{"formula": "cesium fluoride (100)/indium arsenide (100) stack", "xc": "r2SCAN+rVV10", "work per unit area to separate the interface into two free surfaces [J m-2]": 0.518, "shortest nearest-neighbor distance across the interface [angstrom]": 2.25, "interfacial dipole energy [eV]": -2.06}
{"formula": "V2Be", "sg": "I4/mcm", "xc": "r2SCAN meta-GGA", "volumetric mass density [g/cm3]": 5.18, "cohesive energy Ec [eV/atom]": 4.45, "DOS(EF) [per eV per atom]": 0.469}
{"formula": "titanium dioxide (112) (I4_1/amd) covered by hafnium(0001)", "xc": "r2SCAN+rVV10 with HSE06 band edges", "remark": "this method failed a lab check: a barrier's change between two metals on one substrate", "electron injection barrier [eV]": 0.162, "hole injection barrier [eV]": 3.43}
{"formula": "zinc selenide (111)B/Ag3PSe4(010) stack, lattice match 2", "xc": "r2SCAN+rVV10", "work per unit area to separate the interface into two free surfaces [J m-2]": 0.557, "shortest nearest-neighbor distance across the interface [angstrom]": 2.49, "interfacial dipole energy [eV]": 0.500}
{"formula": "PtRe in contact with amorphous alumina", "xc": "r2SCAN meta-GGA", "remark": "a learned potential made the glass", "Φm of the separated electrode [eV]": 4.87, "work per unit area to separate the interface without relaxation [J m-2]": 1.56}
{"formula": "zirconium diselenide (0001)/magnesium telluride (10-10)", "xc": "r2SCAN+rVV10 with HSE06 band edges", "VBM of the film relative to the substrate [eV]": -0.195, "CBM of the film relative to the substrate [eV]": -2.46}
{"formula": "Ta4NiP", "sg": "I422", "xc": "r2SCAN meta-GGA", "magnetization M [Bohr magnetons per atom]": 0.0}
{"formula": "Fm-3m AgBr(100) on C2/c Ba2ZnO3(001)", "xc": "r2SCAN+rVV10", "work per unit area to separate the interface into two free surfaces [J m-2]": 0.896, "shortest nearest-neighbor distance across the interface [angstrom]": 2.26, "interfacial dipole energy [eV]": 1.91}
{"formula": "V6CN2", "sg": "P312", "xc": "r2SCAN+rVV10", "magnetization M [Bohr magnetons per atom]": 0.0}
{"formula": "MgO2H2(0001)/germanium(111)", "xc": "r2SCAN+rVV10 with HSE06 band edges", "VBM of the film relative to the substrate [eV]": -1.11, "CBM of the film relative to the substrate [eV]": 4.76}
{"formula": "yttrium oxide (110)/bismuth orthosilicate (110)", "xc": "r2SCAN+rVV10 with HSE06 band edges", "VBM of the film relative to the substrate [eV]": 0.126, "CBM of the film relative to the substrate [eV]": 0.969}
{"formula": "potassium fluoride (100)/barium iodide (100)", "xc": "r2SCAN+rVV10 with HSE06 band edges", "VBM of the film relative to the substrate [eV]": -1.55, "CBM of the film relative to the substrate [eV]": 2.95}
{"formula": "PbTi0.75Zr0.25O3/calcium stannate, strained to Ba0.5Pb0.5TiO3 (001)", "xc": "a dielectric-dependent hybrid+SOC", "VBM of the first layer relative to the second layer [eV]": 1.77, "computed energy gap of the first layer [eV]": 2.49, "computed energy gap of the second layer [eV]": 4.94}
{"formula": "sodium bromide (100)/AlInAs2(001) [zincblende (100)] stack", "xc": "r2SCAN+rVV10", "work per unit area to separate the interface into two free surfaces [J m-2]": 0.480, "shortest nearest-neighbor distance across the interface [angstrom]": 3.05, "interfacial dipole energy [eV]": -1.01}
{"formula": "2D heterostructure titanium nitride bromide/tungsten sulfoselenide", "xc": "HSE06 with r2SCAN's spin-orbit shift", "computed energy gap of the bottom layer [eV]": 1.90, "computed energy gap of the top layer [eV]": 1.60}
{"formula": "beryllium/boron phosphide (110) contact", "xc": "r2SCAN with HSE06 band edges", "remark": "this method failed a lab check: a barrier's change between two contacts on one III–V crystal; this method failed a lab check: a barrier's change between two nitrides or other such compounds on Si or Ge", "electron injection barrier [eV]": 1.42, "hole injection barrier [eV]": 0.532}